Crystal, Symmetry, Method, Width of hyperbolic range [eV], Mean interband ε2 from 800 to 2500 nm
AuLa5S4, C2/m, r2SCAN+rVV10, 0.00, 29
La2PtCuZn4, Amm2, DFT-r2SCAN, 0.00, 38
Fe2Ni7, P-31m, DFT-r2SCAN, 0.00, 38
LaMg2PtSi, I4mm, DFT-r2SCAN, 0.00, 19
Ni3Si2Y, P6_3/mmc, DFT-r2SCAN, 0.00, 30
Ba2Pd2Zn15, R-3m, DFT-r2SCAN, 0.00, 61
AlPt2Sr2, C2/c, DFT-r2SCAN, 0.00, 37
AsGe2Te3, Immm, r2SCAN+rVV10, 0.00, 94
CaIn6, P4/nbm, DFT-r2SCAN, 0.00, 52
InNbNi6, P4/mmm, DFT-r2SCAN, 0.00, 57
Cu3NiSc2, R-3m, DFT-r2SCAN, 0.00, 37
Ni5SnAs, P4/mmm, DFT-r2SCAN, 0.00, 46
CaScMg2, P4/mmm, DFT-r2SCAN, 0.00, 27
Bi4PdRhSr2, Amm2, r2SCAN+rVV10, 0.00, 36
ScZn2, P6_3/mmc, DFT-r2SCAN, 0.00, 43
NbTa6W5, Immm, DFT-r2SCAN, 0.00, 18
Al3Ga3Zn, P6_3/m, DFT-r2SCAN, 0.00, 99
HfIrRh2, P4/mmm, DFT-r2SCAN, 0.00, 39
Ba2Ag3Sn5, P-4m2, DFT-r2SCAN, 0.00, 31
Ag5YZn7, Imm2, DFT-r2SCAN, 0.00, 62
Ag3Mg7, C2/m, DFT-r2SCAN, 0.00, 52
Cu3Zn4Zr2, Fmmm, DFT-r2SCAN, 0.00, 49
Ca2Ga3, Fdd2, DFT-r2SCAN, 0.00, 40
AuCuSi, Fmmm, DFT-r2SCAN, 0.00, 25